First-principles data

We ran r²SCAN on MnFeCo2Ni (Fmm2) (-2.4% biaxial strain in the (001) plane) and found that its calculated E_g is 0.0 eV.
We ran AM05 on monoclinic silver aluminium diselenide (AgAlSe2) (Cm, monoclinic) and found that its calculated E_g is 0.0 eV. When AgAlSe2 (chalcopyrite, I-42d) is measured, the band gap is 2.55 eV.
When hexagonal BaHgSi (P6_3/mmc, hexagonal) is calculated with HSE06, the calculated E_g is 0.0 eV.
When tetragonal ZrGaAl2 (P4/mmm, tetragonal) is calculated with PBEsol, the calculated E_g is 0.0 eV.
We ran HSE06 on tetragonal thorium disulphide (ThS2) (P4/nmm, tetragonal) and found that its calculated E_g is 1.5 eV.
We ran DSH on LN-type zinc tin trioxide (+3.6% uniaxial deformation along [1-100]) and found that its calculated E_g is 3.9 eV. Experiment gives unstrained ZnSnO3 (R3c) a band gap of 3.4 eV.
We ran PBEsol on YZnIn (P-6m2) and found that its calculated E_g is 0.0 eV.
When CrS2 (Pa-3) is calculated with HSE06, the calculated E_g is 0.0 eV.
When tetragonal ordered Sn0.5Si2.5N4 (I-4, tetragonal) is calculated with GFN1-xTB (tight binding), the calculated E_g is 2.6 eV.
We ran HSE12s on cubic PtAu (Pm-3m, cubic) and found that its calculated E_g is 0.0 eV. When Au0.5Pt0.5 (alloy) is measured, the band gap is 0 eV (metallic, no gap).
When triclinic C10H16N2O8Pd (P1, triclinic) (at 1.5 GPa) is calculated with r2SCANh, the calculated E_g is 3.8 eV.
We ran r2SCAN0 on monoclinic Cu2InAlSe4 (C2, monoclinic) and found that its calculated E_g is 2.4 eV.
When Ta6Mo (I4/mmm) (at 1.5 GPa) is calculated with revTPSS, the calculated E_g is 0.0 eV.
We ran HSE06@PBE on trigonal HgZn5Te6 (P3m1, trigonal) and found that its calculated E_g is 1.2 eV.
We ran mBEEF on TiAlO3 (R-3) (+0.5% biaxial strain in the (0001) plane) and found that its calculated E_g is 0.0 eV.
When Cu8AgAu (P2/m) is calculated with BLYP, the calculated E_g is 0.0 eV.
We ran HSE06 on monoclinic Cs3PSeS2 (Cm, monoclinic) (Cm ordering, 33% unlike pairs) and found that its calculated E_g is 3.1 eV.
We ran mBEEF on tetragonal TiTa4Fe5 (P4/mmm, tetragonal) (biaxially strained by +2.4% in the (001) plane) (remark: doubtful) and found that its calculated E_g is 0.0 eV.
When trigonal Co3Pd2Ni3 (P3m1, trigonal) is calculated with HSE06, the calculated E_g is 0.0 eV.
When rhombohedral TlHF2 (R-3m, rhombohedral) is calculated with HSE06, the calculated E_g is 5.0 eV.
When C28H12F4N4O2S2 (P-1) (at 2 GPa) is calculated with r2SCAN+D3(BJ), the calculated E_g is 0.4 eV.
We ran B3PW91 on monoclinic MgSiSe3 (C2/c, monoclinic) and found that its calculated E_g is 2.7 eV.
We ran HSE06 on Al8As3Sb5 (R3m) (R3m order with 38% unlike pairs) and found that its calculated E_g is 1.1 eV.
When orthorhombic Ga4BSbAs4 (Imm2, orthorhombic) is calculated with HSE06, the calculated E_g is 0.6 eV.